Li2IrSn (space group F-43m) by PBE → D_calc 8.70 g/cm^3, energy above the convex hull of competing phases -70 meV per atom, cohesive energy Ec 3.83 eV per atom, density of states at the Fermi level 0.39 per eV per atom
CsCuZrTe3 (space group P21/m) by r²SCAN+rVV10 → D_calc 5.60 g/cm^3, energy above the convex hull of competing phases 10 meV per atom, cohesive energy Ec 4.04 eV per atom
SrAu2Ga2 (space group P4/nmm) by r2SCAN → D_calc 9.65 g/cm^3, energy above the convex hull of competing phases -32 meV per atom, cohesive energy Ec 3.50 eV per atom, density of states at the Fermi level 0.41 per eV per atom
SnIrO4 (space group I41md) by r2SCAN → D_calc 9.09 g/cm^3, cohesive energy Ec 4.97 eV per atom, density of states at the Fermi level 0.123 per eV per atom